Computed values

Compound; Symmetry; Theory; RPA bulk modulus [GPa]; observed
cubic boron arsenide; F-43m, no. 216; the RPA on the bulk modulus (on r2SCAN's orbitals); 142; bulk modulus = 148 GPa (cubic)
wurtzite gallium nitride; P6_3mc, no. 186; the RPA on the bulk modulus (on r2SCAN's orbitals); 196; bulk modulus = 204 GPa (wurtzite)